Computed values

We ran PBEsol on TiCo (R-3m, No. 166) (remark: doubtful: it includes the strain energy of another functional's geometry) and found that its enthalpy of mixing ΔH_mix with respect to pure P63/mmc titanium and P63/mmc cobalt is -383.6 meV atom⁻¹.